Simulation summary

Formula	System	Theory	IAO atomic charge on the departing Ge atom [e]
the intermediate in the aqueous oxidation of the Ge-Ge bond of Ge(GeH3)(OH)2-GeH3 (a cluster model of germanium) by peracetic acid	3 further explicit waters, etchant at 1 mol/L, multistep oxidation; at this point: adduct	ωB97M-V/SMD//B3LYP-D4	0.29